DFT results

tetragonal Co6Fe6NiPt [P4mm], substitutional Ru impurity at the Co site (site 4 of 6), dopant: Ru, 16.7% by PBE => DOS near EF (about ±0.4 eV) 0.948 states/eV per atom, spin polarisation of the electronic states near the Fermi level -44.38 %, net spin magnetisation per cell 25.81 μB, maximum spin magnetic moment on a single atom 2.795 μB
orthorhombic Si4Ti2VZr [Pmmm] by MS2 => DOS near EF (about ±0.4 eV) 0.542 states/eV per atom
tetragonal Co4Fe7Ni3 [P4/mmm], substitutional Cu impurity at the Fe site (site 3 of 4), dopant: Cu, 14.3% by r²SCAN => DOS near EF (about ±0.4 eV) 0.642 states/eV per atom, spin polarisation of the electronic states near the Fermi level -58.07 %, net spin magnetisation per cell 27.1 μB, maximum spin magnetic moment on a single atom 3.075 μB
trigonal SiSn [P3m1] by optB88-vdW => DOS near EF (about ±0.4 eV) 0.139 states/eV per atom
hexagonal Cl3Zr [P63/mcm], substitutional Ti impurity at the Zr site, dopant: Ti, 25% by LDA (remark: doubtful) => DOS near EF (about ±0.4 eV) 0.321 states/eV per atom, spin polarisation of the electronic states near the Fermi level 36.83 %, net spin magnetisation per cell 0.664 μB, maximum spin magnetic moment on a single atom 0.543 μB
orthorhombic C5GeSi6 [Pmm2], substitutional Ga impurity at the Si site (site 2 of 4), dopant: Ga, 8.33% by PBEsol => DOS near EF (about ±0.4 eV) 0.045 states/eV per atom
NbSe2, As substituting for Se in a sheet, 3.12% As by PBEsol (remark: doubtful: the cells may differ in a second way, such as a distortion that only some of them made, so their differences needn't come from the stated change) => DOS near EF (about ±0.4 eV) 0.680 states/eV per atom
rhombohedral HfSi2Ta [R-3m], neutral vacant Si site, 28-atom simulation cell by PBE => DOS near EF (about ±0.4 eV) 0.410 states/eV per atom
monoclinic GeSiTi [P2/c] by PBEsol => DOS near EF (about ±0.4 eV) 0.356 states/eV per atom
cubic Ge3Y4 [I-43d] by r²SCAN+rVV10 => DOS near EF (about ±0.4 eV) 0.395 states/eV per atom
orthorhombic Al3As2InPSb [Amm2], neutral In-on-Al antisite (next to 2 As, 2 P and 2 Sb), 32-atom simulation cell by r²SCAN => DOS near EF (about ±0.4 eV) 0.343 states/eV per atom
cubic BiLi4Mg3 [Im-3m] by RPBE => DOS near EF (about ±0.4 eV) 0.332 states/eV per atom, ω_max(Γ) of the simulation cell 306.9 1/cm